{"compound": "hydroxylated α-cristobalite SiO2(101) (single silanols, 4.9 OH/nm²)", "system": "reaction Ge-O-H* + GaMe3 → Ge-O-GaMe2* + CH4 (next cycle's ligand exchange; following O-H* + GeCl4 → O-GeCl3* + HCl and then O-GeCl3* + H2O → O-GeCl2(OH)* + HCl and then O-GeCl2(OH)* + H2O → O-GeCl(OH)2* + HCl and then O-GeCl(OH)2* + H2O → O-Ge(OH)3* + HCl; the grafted Ge is bonded to one O of the surface), 1.63 nm² surface cell", "method": "rev-vdW-DF2//r2SCAN+rVV10", "remark": "not checked against measurements", "adsorption energy before reaction (negative if bound) [eV]": -0.68, "reaction energy (from the separated reactants to the separated products) [eV]": -1.27, "reaction energy (from the separated reactants to the separated products, at the best site found) [eV]": -1.63, "reaction energy (from the separated reactants to the adsorbed products, before desorption) [eV]": -1.47, "desorption energy of the gaseous product [eV]": 0.20}